Calculated properties

When orthorhombic GeMg3S2Se2 in Cmmm, orthorhombic is calculated with HSE06 hybrid DFT, the computed band gap is 1.8 eV.
When Nb4W5 in I4/mmm (+3.6% uniaxial strain along [110]) is calculated with PET-OMAD-S (machine-learned potential), the volume is 17 Å³/atom.
We ran EAM (force field) on monoclinic Au5Mo in P2/m, monoclinic ((001) biaxial strain, ε = +0.8%) and found that its volume is 17 Å³/atom.
We ran r2SCAN+rVV10 on monoclinic MoS6SnTa in Cm, monoclinic and found that its density of states within about 0.2 eV of the Fermi level is 0.341 states/eV per atom.
We ran r2SCAN meta-GGA on monoclinic barium digermanate (BaGe2O5) in C2/m, monoclinic and found that its mean distance from the Ge site to its first shell of neighbours is 1.963 Å.
When cubic FeV2W in Fm-3m, cubic is calculated with BLYP, the Poisson's ratio (Hill average) is 0.311, the longitudinal speed of sound in a polycrystal is 5.724 km/s, the transverse speed of sound in a polycrystal is 2.995 km/s and the elastic Debye temperature is 416.6 K.
When hexagonal Co3GeSi2Ti3 in P-6, hexagonal (ε_[0001] = +3%, uniaxial) is calculated with DFT-LDA, the density of states within about 0.2 eV of the Fermi level is 0.698 states/eV per atom.
When cubic Ni3Pu in Pm-3m, cubic is calculated with r2SCAN meta-GGA (remark: doubtful), the lowest optical phonon at the zone centre (negative if imaginary) is 117.1 cm⁻¹.